{"formula": "MoF6 adsorbed on the bare (110) facet of W", "case": "coverage 0.88 per nm², intact", "xc": "r2SCAN+rVV10", "remark": "partly dissociated, with a bond stretched by over 18%; at best metastable, as a reacted form is lower in r2SCAN+rVV10", "shortest F_ads–W_surf bond distance [Å]": 2.01, "maximum adsorption-induced Mo–F bond length change [Å]": 0.447}